First-principles data

According to HSE06@PBE, Sr2ZnN2 (#139) ((100) plane strained biaxially by +2%) has a calculated smallest direct gap of 1.575 eV. According to PBE+D3, AlCl3 (C2/m) (+2.4% biaxial strain in the (001) plane) has a calculated smallest direct gap of 4.975 eV. According to GGA-PBEsol, RbMnSb (P4/nmm) (+3% biaxial strain in the (001) plane, other dimensions held) has a calculated smallest direct gap of 0.788 eV. At the HSE06 level, YSc2N3 (#63) (uniaxial strain ε = -2.25% along [010]) shows a calculated smallest direct gap of 1.539 eV.